NO adsorbed on Si<sub>0.5</sub>Ge<sub>0.5</sub>(100) with OH on the Si and H on the Ge of each dimer, on alternate sides of the row, 0.82 intact molecules per nm²; HSE06-D3//r2SCAN+rVV10 (remark: not checked against measurements; one random arrangement of the alloy; at best metastable, as a reacted form is lower in r2SCAN+rVV10); electronic adsorption energy ΔE<sub>ads</sub>, exothermic negative -0.11 eV
amorphous In-Ga-Zn oxide (In:Ga:Zn = 1:3:2), O atom (neighbours Ga at 1.87 Å (which has 4 O), Zn at 2.13 Å (5 O), Ga at 2.19 Å (5 O), In at 2.26 Å (6 O); 2.6 Å from the defect) at an O vacancy (charge +2; the missing O was bonded to 1 In and 2 Ga; nearest metals In at 2.2 Å, Ga at 2.4 Å, Ga at 2.8 Å, Ga at 2.9 Å and Zn at 3.0 Å); LAK ΔSCF on r2SCAN geometries (remark: not checked against measurements; a learned potential made the glass; without the cell's charged background, about 0.2 eV higher per unit of positive charge); O 1s BE shift vs. mean O BE of the defect-free film 0.18 eV
Mo(CO)₆ on an initially clean (110) surface of GaAs, coverage 0.74 per nm², intact; rev-vdW-DF2//r2SCAN+rVV10 (remark: the same calculation in r2SCAN+rVV10 missed its lab check); electronic adsorption energy ΔE<sub>ads</sub>, exothermic negative -0.41 eV
perovskite-type SrZrO<sub>3</sub> with 1 Mg on the Zr sublattice and 1 vacancy on the O sublattice per 8 formula units, zero-stress geometry in P1, lowest-energy atomic arrangement found, axes chosen so that a<sub>pc</sub> ≤ b<sub>pc</sub> ≤ c<sub>pc</sub>; DFT-LDA (remark: the same calculation in PBEsol on the r2SCAN+rVV10 structure missed its lab check); high-frequency dielectric constant along a 4.49; bb component of the electronic dielectric tensor 4.47; high-frequency dielectric constant along c 4.48
As dangling-bond defect (two Ga back bonds) in the near-interface region of the Al<sub>2</sub>O<sub>3</sub>/GaAs(001) stack with As-terminated GaAs, 0.7 Å into the GaAs from interface 1, the upper As-terminated (001) face of GaAs against Al2O3, total charge 0, reaction: As-H + H′2 → As-H′ + HH′; r2SCAN + transition-state theory with a kT/h prefactor (remark: one path at one site in one model; an end point may not be fully relaxed; more than one step, with one saddle converged; not checked against measurements); log10(k<sub>forward</sub> [s⁻¹]), ZPE included, at 125 °C 1.4; log10(k<sub>forward</sub> [s⁻¹]), ZPE included, at 400 °C 6.3
amorphous InZnO_x (In/Zn = 1/5), O atom (bonded to 1 In and 3 Zn; 3.10 Å from the defect) at interstitial H (charge +1; as a hydroxyl; nearest metals Zn at 2.4 Å, Zn at 2.4 Å, Zn at 2.5 Å, Zn at 2.8 Å and Zn at 2.8 Å); r²SCAN (remark: not checked against measurements; a learned potential made the glass; without the cell's charged background, about 0.2 eV higher per unit of positive charge; with the core hole its sign may differ); O 1s BE shift (initial state only) vs. mean O BE of the defect-free film -0.14 eV; ΔE<sub>B</sub>(O 1s, initial state) with respect to the same site in the defect-free cell -0.03 eV
Cu(100) covered with a layer of atomic O, oxygen coverage 5.1 nm⁻²; r2SCAN+rVV10 on rescaled rev-vdW-DF2 geometries (remark: the same calculation in rev-vdW-DF2 missed its lab check on pure metals); average binding energy per O with μ_O = E(H<sub>2</sub>O, g) − E(H<sub>2</sub>, g), negative if exothermic 0.23 eV
CoSi2 [Fm-3m], Re on Si's site, rich limits set by the pure elements or spontaneous vacancies, ignoring other compounds; r²SCAN (remark: not checked against measurements); Re impurity formation energy in the Co-rich limit, referenced to bulk Re 0.12 eV; Re impurity formation energy in the Si-rich limit, referenced to bulk Re 0.73 eV
adatom of tungsten on the C11b WSi<sub>2</sub>(101) surface with silicon as the topmost layer, most stable termination, unreconstructed; GGA-PBEsol (remark: the same calculation in r2SCAN missed its lab check on pure metals' adatoms; a lower path may exist; this ideal face wouldn't be stable in equilibrium; may not be converged with the cell's size); diffusion activation energy normal to [010], including the defect formation energy, for the stoichiometric crystal at 300 °C 4.20 eV
C [Fd-3m], substitutional Cr atom (Cr<sub>C</sub>), q = +1, spin S = 1/2; r2SCAN + T-matrix (remark: not checked against measurements; leaves out scattering by the defect's spin or reorientation; rough, as its electronic state depends on the k-points; sensitive to a small gap between the defect's levels); lowest resonant phonon-scattering frequency, sharp or broad, from the scattering phase shifts 5.8 THz
Ru [P63/mmc], cleavage through a sheet of Ga on Ru sites in the (0001) plane, 3.95 Ga per nm² or 1 per 4 primitive cells of the plane, neutral cell, cut between atomic planes 2.13 Å apart; r²SCAN (remark: r2SCAN probably overstates the clean faces' magnetism); largest magnetic moment on any atom after complete rigid separation 0.65 Bohr magnetons
alpha-Al<sub>2</sub>O<sub>3</sub> [R-3c], F–Zn defect pair (F<sub>O</sub>–Zn<sub>Al</sub>), charge +1, spin 1/2, about C1 symmetry, nucleus: Al with 6 O at 1.85 to 1.95 Å, 1.95 Å from the atom with the most spin; PBEsol on HSE06 geometries (remark: the isotropic part lacks core polarization); ²⁷Al Fermi contact coupling A<sub>iso</sub> -11.2 MHz; ²⁷Al anisotropic hyperfine constant b (A∥ = a + 2b) 0.56 MHz
dissociation of [Pb(C<sub>4</sub>H<sub>5</sub>O<sub>6</sub>)(H<sub>2</sub>O)<sub>4</sub>]⁺ into [Pb(C<sub>4</sub>H<sub>4</sub>O<sub>6</sub>)(H<sub>2</sub>O)], 3 H<sub>2</sub>O and H⁺ in aqueous solution, ligand, in any protonation state: L-tartrate; ωB97M-V/SMD//B3LYP-D4 with no outer waters and a literature proton hydration energy (remark: this method missed its lab check; the method's mean absolute error on like measurements is 4.1 log units); acidity constant pK_a at 25 °C -3.5; standard molar Gibbs energy of reaction at 25 °C -20.0 kJ mol⁻¹
hydroxylated monoclinic HfO2(-111), with 2.3 terminal OH and 2.3 bridging OH per nm², band of the symmetric C-H stretch of CH2 bonded to two C (one mode per cell) at the reacting site after the step O-H* + Ru(EtCp)(dmpd) → O-Ru(EtCp)* + Hdmpd (dmpd = 2,4-dimethylpentadienyl), 1.3 nm² cell; rev-vdW-DF2 (remark: such values missed their lab check in r2SCAN+rVV10; the product may have lower forms); wave number (harmonic) 2909 cm^-1
Ti<sub>5</sub>Si<sub>3</sub> [P6<sub>3</sub>/mcm], O at a vacancy of Si near Si on Ti's site, one Ti(4d) atom replaced; LAK + defect scattering theory (remark: not checked against measurements; only the initial slope, as a whole at.% may add far less; probably only metastable against splitting into two defects); average residual resistivity per at.% over crystal directions, dilute limit 125 μΩ cm per at.%
α-cristobalite SiO<sub>2</sub>(101) functionalized with 4.9 NH<sub>2</sub> groups per square nanometer, reaction N-H* + SiH2(NEt2)2 → N-SiH2(NEt2)* + HNEt2 (first ligand exchange), cell area 1.63 nm²; HSE06-D3(BJ)//r2SCAN+rVV10 (remark: the surface is metastable, as it has a lower form); calculated E<sub>LUMO</sub> − E<sub>HOMO</sub> of the thin slab before the step (surface states counted) 6.01 eV; energy of the slab's highest occupied state with respect to vacuum prior to reaction -6.71 eV; vacuum-aligned lowest empty level of the slab before the surface reaction -0.71 eV; calculated gap between the highest occupied and lowest unoccupied levels of the reacted thin slab (surface states included, any gaseous product removed) 4.88 eV; energy of the slab's highest occupied state with respect to vacuum after reaction and desorption of any gaseous byproduct -5.62 eV; slab LUMO energy relative to vacuum after the reaction step (any gaseous product removed) -0.74 eV
aqueous-phase Si–Si bond scission by water (aided by H<sub>3</sub>PO<sub>4</sub>) in the SiH<sub>2</sub>F-SiH<sub>3</sub> cluster model of Si, 3 added explicit waters, c(etchant) = 1 mol/L, along the associative path; B3LYP-D4/C-PCM (remark: this method missed its lab check; the vibrations don't confirm a saddle); free energy rise between the two structures that determine the ωB97M-V barrier (25 °C) 117.5 kJ mol⁻¹
amorphous Ga2O3, O atom (bonded to 3 Ga; 2.86 Å from the defect) at interstitial H (charge -1; as H on metal; nearest metals Ga at 1.6 Å, Ga at 1.9 Å, Ga at 2.9 Å, Ga at 3.0 Å and Ga at 3.4 Å); LAK on r2SCAN geometries (remark: such values missed their lab check; a learned potential made the glass; usually not the lowest form at this charge; includes a lasting rearrangement of the glass); C_Q(¹⁷O) 4.77 MHz
an NbOI2-type monolayer of NbOClI (Cl and I on alternate bridges, with the metals paired across Cl), relaxed from a polar start; r2SCAN+rVV10 (remark: this method missed its lab check); metal polar displacement along the M–O chain axis 0.106 angstrom
a bilayer of boron phosphide on WSSe (Se-W-S from the bottom) in AbA Bc stacking, sites lettered from the bottom, anions in capitals, strained to a common lattice; optB86b-vdW (remark: not checked against measurements; sensitive to the choice of valence shells); vertical distance between the nearest atomic planes of adjacent layers 3.284 angstrom
amorphous indium gallium zinc oxide with an atomic ratio of In:Ga:Zn = 4:1:1, O atom (of a hydroxyl; neighbours In at 2.09 Å (which has 5 O), In at 2.28 Å (6 O), In at 2.41 Å (6 O); H at 0.972 Å; 0.97 Å from the defect) at interstitial H (charge +1; as a hydroxyl; nearest metals In at 2.5 Å, In at 2.5 Å, In at 2.8 Å, In at 3.0 Å and In at 3.3 Å); r2SCAN ΔSCF (remark: a learned potential made the glass; without the cell's charged background, about 0.2 eV higher per unit of positive charge); O 1s BE shift vs. mean O BE of the defect-free film 1.67 eV
GaAlSb<sub>2</sub> [P-4m2], Ir on the Ga site (Ir<sub>Ga</sub>), alloy with an ordered atomic arrangement; HSE (remark: spin-orbit coupling matters here, and is left out; less sure for a partly filled d or f shell; a lower state may be missing); transition level ε(0/+) measured from the VBM 0.30 eV; transition level ε(0/+) measured down from the CBM 0.79 eV; transition level ε(-/0) measured from the VBM 0.70 eV; transition level ε(-/0) measured down from the CBM 0.39 eV
polar orthorhombic (Pca21) ZrO2 with Y on 6.25% of the cation sites and Cl on 3.12% of the anion sites, stress-free, one quasi-random Zr30Y2O62Cl2 cell; GGA-PBEsol (remark: not checked against measurements); calculated band gap (counting any defect levels) 3.77 eV
amorphous GaZnO_x (Ga/Zn = 1/5), O atom (bonded to 4 Zn; 2.96 Å from the defect) at an O vacancy holding one H (charge +1; as H on metal; the missing O was bonded to 1 Ga and 2 Zn; nearest metals Zn at 1.7 Å, Zn at 1.9 Å, Ga at 2.4 Å, Zn at 2.8 Å and Zn at 2.8 Å); r²SCAN (remark: such values missed their lab check; a learned potential made the glass); C_Q(¹⁷O) 2.46 MHz; electric-field-gradient (EFG) asymmetry η 0.41